Computed values

compound	system	functional	remark	result
Al₀.₇₅Sc₀.₂₅N (wurtzite), B content 8.33% of cation sites	(0001)-oriented film at 0% biaxial strain, single Al₃₂Sc₁₂B₄N₄₈ special quasirandom structure	r²SCAN+rVV10	-	effective coordination number of aluminum 3.9; average length of bonds to Al 1.897 Å; effective coordination number of boron 2.9; average length of bonds to B 1.507 Å; effective coordination number of scandium 4.0; average length of bonds to Sc 2.073 Å
bare, unpassivated (101̄0) AlN	Al atom (in C2H6Al; bonded to 2 C, and to 2 N of the surface) of reacted AlMe3 (split into C2H6Al (on Al and N) and CH3 (on Al)), adsorbed at a surface density of 1.08 × 10¹⁴ per cm²	PBEsol ΔSCF on r²SCAN+rVV10 geometries	not checked against measurements; other products may be lower	core-level shift (CLS) of Al 2p3/2 relative to aluminum coordinated to 3 C in the free AlMe3 molecule -0.85 eV
amorphous In2O3	O atom (neighbours In at 2.11 Å (which has 6 O), In at 2.11 Å (6 O), In at 2.16 Å (6 O), In at 2.35 Å (6 O)), defect-free, quenched sample 4	r²SCAN ΔSCF	not checked against measurements; a learned potential made the glass	O 1s core-level binding energy shift relative to the O average in the defect-free film 0.06 eV
the reaction CH3CH2CH* → CH3CH2C* + H* on Sc/Si-terminated ScSi(010) (axes c < a < b)	-	harmonic transition-state theory on r²SCAN+rVV10//rev-vdW-DF2	the same calculation in rev-vdW-DF2 missed its lab check on barriers; the program warned about an electronic state	log10(k_f/s⁻¹) at 200 °C 4.3; log10(k_f/s⁻¹) at 300 °C 5.9; log10(k_f/s⁻¹) at 400 °C 7.0; log10 k_b (s⁻¹ per site, unit coverages) at 300 °C 3.7